Computed values

1. EuGa2Si2O8 (P-3): r2SCAN √⟨u_c²⟩ of Eu at 298 K 0.087 angstrom, rms thermal displacement of Eu atoms normal to the c axis at 298 K 0.102 angstrom, √⟨u_c²⟩ of Ga at 298 K 0.079 angstrom, rms thermal displacement of Ga atoms normal to the c axis at 298 K 0.076 angstrom, √⟨u_c²⟩ of Si at 298 K 0.079 angstrom, rms thermal displacement of Si atoms normal to the c axis at 298 K 0.072 angstrom
2. V<sub>3</sub>S<sub>4</sub> (trivanadium tetrasulfide) (C2/m): r2SCAN RMS atomic displacement (V, a axis, 298 K) 0.071 angstrom, √⟨u_b²⟩ of V at 298 K 0.080 angstrom, √⟨u_c²⟩ of V at 298 K 0.073 angstrom, RMS atomic displacement (S, a axis, 298 K) 0.073 angstrom, √⟨u_b²⟩ of S at 298 K 0.073 angstrom, √⟨u_c²⟩ of S at 298 K 0.072 angstrom
3. BaOTeZn (P6<sub>3</sub>mc): r2SCAN+rVV10 √⟨u_c²⟩ of Ba at 298 K 0.103 angstrom, rms thermal displacement of Ba atoms normal to the c axis at 298 K 0.098 angstrom, √⟨u_c²⟩ of Zn at 298 K 0.104 angstrom, rms thermal displacement of Zn atoms normal to the c axis at 298 K 0.118 angstrom, √⟨u_c²⟩ of O at 298 K 0.103 angstrom, rms thermal displacement of O atoms normal to the c axis at 298 K 0.111 angstrom
4. BaGe<sub>4</sub>N<sub>7</sub>Y (P6<sub>3</sub>mc): r2SCAN √⟨u_c²⟩ of N at 298 K 0.077 angstrom, rms thermal displacement of N atoms normal to the c axis at 298 K 0.084 angstrom
5. AlCr<sub>3</sub>Se<sub>8</sub>Zn<sub>2</sub> (R-3m): r2SCAN √⟨u_c²⟩ of Se at 298 K 0.081 angstrom, rms thermal displacement of Se atoms normal to the c axis at 298 K 0.082 angstrom
6. Ag2TeO5 (Cc): r2SCAN RMS atomic displacement (Ag, a axis, 298 K) 0.091 angstrom, √⟨u_b²⟩ of Ag at 298 K 0.098 angstrom, √⟨u_c²⟩ of Ag at 298 K 0.118 angstrom, RMS atomic displacement (Te, a axis, 298 K) 0.073 angstrom, √⟨u_b²⟩ of Te at 298 K 0.071 angstrom, √⟨u_c²⟩ of Te at 298 K 0.074 angstrom
7. Mn<sub>2</sub>O<sub>3</sub>Pr<sub>2</sub>Se<sub>2</sub> (I4/mmm): r2SCAN √⟨u_c²⟩ of Se at 298 K 0.088 angstrom, rms thermal displacement of Se atoms normal to the c axis at 298 K 0.102 angstrom
8. ordered In<sub>0.5</sub>Al<sub>0.5</sub>BO<sub>3</sub> (R-3): r2SCAN √⟨u_c²⟩ of O at 298 K 0.076 angstrom, rms thermal displacement of O atoms normal to the c axis at 298 K 0.062 angstrom